We ran DFT-r2SCAN on MgRuIr6 in P4/mmm and found that its volume-specific absorption cross-section σ_abs/V of a small sphere in H₂O (400–700 nm) is 7.5 μm²/μm³ and its volume-specific absorption cross-section σ_abs/V of a small sphere in H₂O (700–1350 nm) is 1.9 μm²/μm³.
When AuCo2Th2 in No. 65 is calculated with DFT-r2SCAN, the volume-specific absorption cross-section σ_abs/V of a small sphere in H₂O (400–700 nm) is 13 μm²/μm³ and the volume-specific absorption cross-section σ_abs/V of a small sphere in H₂O (700–1350 nm) is 4.2 μm²/μm³.
We ran DFT-r2SCAN on Ga2Nb2Zr in No. 127 and found that its volume-specific absorption cross-section σ_abs/V of a small sphere in H₂O (400–700 nm) is 13 μm²/μm³ and its volume-specific absorption cross-section σ_abs/V of a small sphere in H₂O (700–1350 nm) is 6.1 μm²/μm³.
We ran DFT-r2SCAN on Ca5AgGa2 in I4/mcm and found that its volume-specific absorption cross-section σ_abs/V of a small sphere in H₂O (400–700 nm) is 42 μm²/μm³ and its volume-specific absorption cross-section σ_abs/V of a small sphere in H₂O (700–1350 nm) is 6.1 μm²/μm³.
We ran DFT-r2SCAN on Ca3AgIn3Sn2 in P-62m and found that its volume-specific absorption cross-section σ_abs/V of a small sphere in H₂O (400–700 nm) is 14 μm²/μm³ and its volume-specific absorption cross-section σ_abs/V of a small sphere in H₂O (700–1350 nm) is 4.0 μm²/μm³.
When B2 CuPd in No. 221 is calculated with DFT-r2SCAN, the volume-specific absorption cross-section σ_abs/V of a small sphere in H₂O (400–700 nm) is 19 μm²/μm³ and the volume-specific absorption cross-section σ_abs/V of a small sphere in H₂O (700–1350 nm) is 5.6 μm²/μm³.
When AgScY2 in No. 44 is calculated with DFT-r2SCAN, the volume-specific absorption cross-section σ_abs/V of a small sphere in H₂O (400–700 nm) is 24 μm²/μm³ and the volume-specific absorption cross-section σ_abs/V of a small sphere in H₂O (700–1350 nm) is 7.5 μm²/μm³.
When CLa3Te2 in No. 15 is calculated with r²SCAN+rVV10, the volume-specific absorption cross-section σ_abs/V of a small sphere in H₂O (400–700 nm) is 10 μm²/μm³ and the volume-specific absorption cross-section σ_abs/V of a small sphere in H₂O (700–1350 nm) is 5.1 μm²/μm³.
We ran DFT-r2SCAN on YTi2Al20 in Fd-3m and found that its volume-specific absorption cross-section σ_abs/V of a small sphere in H₂O (400–700 nm) is 10 μm²/μm³ and its volume-specific absorption cross-section σ_abs/V of a small sphere in H₂O (700–1350 nm) is 2.1 μm²/μm³.
When SrZn5 in Cmcm is calculated with DFT-r2SCAN, the volume-specific absorption cross-section σ_abs/V of a small sphere in H₂O (400–700 nm) is 12 μm²/μm³ and the volume-specific absorption cross-section σ_abs/V of a small sphere in H₂O (700–1350 nm) is 5.6 μm²/μm³.
When Al4AuSr in No. 63 is calculated with DFT-r2SCAN, the volume-specific absorption cross-section σ_abs/V of a small sphere in H₂O (400–700 nm) is 12 μm²/μm³ and the volume-specific absorption cross-section σ_abs/V of a small sphere in H₂O (700–1350 nm) is 4.6 μm²/μm³.
When KSbO3-type Ir3La3O11 is calculated with DFT-r2SCAN, the volume-specific absorption cross-section σ_abs/V of a small sphere in H₂O (400–700 nm) is 4.4 μm²/μm³ and the volume-specific absorption cross-section σ_abs/V of a small sphere in H₂O (700–1350 nm) is 11 μm²/μm³.